{"formula": "bare TiN(100)", "case": "one impact of a neutral 50 eV Ar atom, incident at 55° from the normal, on a line that passes 1.00 Å from N at the top and 0.68 Å from Ti 0.2 Å below the top, slab at 0 K", "xc": "r2SCAN molecular dynamics", "remark": "one trajectory, not a mean", "largest depth attained by Ar along the inward normal from the uppermost host atom (negative above it) [Å]": -1.03, "shortest distance reached between the projectile and any nitrogen atom [Å]": 1.60, "shortest distance reached between the projectile and any titanium atom [Å]": 1.64, "largest recoil energy imparted to any one titanium atom of the target [eV]": 7.35, "largest recoil energy imparted to any one nitrogen atom of the target [eV]": 6.52}